At the r2SCAN+rVV10 level, a Si atom (in a molecule with no bond to the surface; bonded to 3 C and Cl) of intact adsorbed SiMe3Cl on a-SiO₂ (4.1 OH/nm²) (coverage 0.69 per nm²) (remark: one small patch, and a learned potential made the glass; the surface is metastable, as it has a lower form) shows a r(Si-C) of 1.85 angstrom, a r(Si-Cl) of 2.15 angstrom and a z coordinate relative to the highest non-hydrogen atom of the slab without adsorbate of -0.1 angstrom.

According to r2SCAN+rVV10, a Si atom (bonded to C and 3 Cl) of intact adsorbed SiMeCl3 on bare RuAl (110) substrate (coverage 1.00 per nm²) (remark: at best metastable, as a reacted form is lower) has a r(Si-C) of 1.83 angstrom, a minimum Si–Cl bond length of 2.04 angstrom, a distance from Si to its farthest bonded Cl neighbor of 2.07 angstrom and a z coordinate relative to the highest non-hydrogen atom of the slab without adsorbate of 3.7 angstrom.